Measurements on Na2SiO3 (orthorhombic, Cmc21) find a density of 2.61 g/cm³ (293 K). Na$_2$SiO$_3$ [Cc, no. 9] was studied in r²SCAN+rVV10, where its crystallographic density D$_x$ equals 2.76 g cm⁻³, its E$_{compound}$ − E$_{competing}$ phases equals 51 meV/atom and its cohesive energy equals 5.14 eV atom⁻¹.
CrP [P$\bar{6}$m2, no. 187] was studied in DFT (r2SCAN), where its electrical resistivity at 300 K equals 21.4 μΩ·cm.